DFT results

crystal, system, functional, remark, initial-state O 1s core-level shift (CLS) from the mean O binding energy in the defect-free film [eV], defect-induced initial-state shift in the O 1s binding energy of the same atom [eV]
amorphous InGaZnO4 with a low mass density of 4.75 g cm⁻³, "O atom (bonded to 1 In, 1 Ga and 1 Zn; 2.88 Å from the defect) at interstitial H (charge -1; as a hydroxyl; nearest metals Zn at 2.5 Å, Zn at 2.5 Å, Zn at 3.2 Å, Ga at 3.6 Å and In at 3.6 Å)", DFT-r2SCAN, "not checked against measurements; a learned potential made the glass; metals trap two of the electrons, and in HSE06 such forms are almost never as stable as charge +1; without the cell's charged background, about 0.2 eV higher per unit of positive charge; with the core hole its sign may differ", -0.44, -0.10